Calculated properties

clean GaAs(001)-c(4×4)β, reaction GeH4(g) → GeH3* + H* (dissociative adsorption) at the two atoms of one dimer (bare As and bare As), the dimer is the middle one of its block, 1.28 nm² cell by r2SCAN+rVV10 (remark: other bonds change too) -> ZPE(product) − ZPE(separated reactants) 0.02 eV
α-quartz SiO2(0001) with 9.7 geminal silanols per nm², etch step (*O)SiF3 + HF(g) + HF(g) → *OH + HF(g) + SiF4(g) (HF breaking the last Si-O back bond, with a second HF as the proton's relay; once the site has reacted with 1 HF), 1.44 nm² cell by r2SCAN+rVV10 (remark: other bonds change too) -> zero-point energy correction to the reaction energy, from separated reactants to separated products 0.08 eV
amorphous Si₃N₄ with F and NH surface densities of 4.3 and 4.3 nm⁻², respectively, etch step F2(g) → F (on a further H) + F (on a further Si), with the surface's N-Si and Si-N and N-H and Si-N parted, which frees HF, with the surface's N-Si, N-Si and N-N formed (the first reaction of F2 near the Si-N back bond (to *NH) of (*N)2(*NH)SiF), at a site with one Si that starts bonded to F at 1.59, N at 1.69, N at 1.80 and N at 1.84 Å, 1.16 nm² cell by r2SCAN+rVV10 (remark: its edge-sharing tetrahedra may be unusually reactive; one patch of a glass that a learned potential made; one site of one small amorphous model; other bonds change too; the surface is metastable, as it has a lower form) -> ZPE correction to ΔE_rxn (product relative to separated reactants) 0.02 eV
RuAl(110) at a terrace Br density of 1.0 per nm², etch step *Ru + *Br → RuBr(g) (the Ru is an adatom, and takes Br from the terrace), simulation cell with a 1.00 nm² cross-section parallel to the surface by r2SCAN+rVV10 (remark: r2SCAN+rVV10's magnetism here may be an artefact; the open-shell product is less sure) -> ΔZPE for the step to the separated products -0.03 eV